tetragonal Al1 Cr1 [P4/nmm, no. 129] / r2SCAN / formation energy -0.09 eV per atom
triclinic C15H10Cl2O2 [P-1, no. 2] / r²SCAN+rVV10 / formation energy -0.14 eV per atom
CaMgZn [P21/c] / r2SCAN / formation energy -0.20 eV per atom
ScIr2Si [Cmcm] / r2SCAN / formation energy -0.93 eV per atom
tetragonal Al2 Rh1 Ta1 [P4/mmm, no. 123] / r2SCAN / formation energy -0.72 eV per atom
YMn6Co6 [Immm] / r2SCAN / formation energy -0.08 eV per atom
orthorhombic Ir5 Sn1 Zr2 [Pbam, no. 55] / r2SCAN / formation energy -0.79 eV per atom
trigonal Er1 Gd1 Rb2 S4 [P-3m1, no. 164] / r²SCAN+rVV10 / formation energy -2.16 eV per atom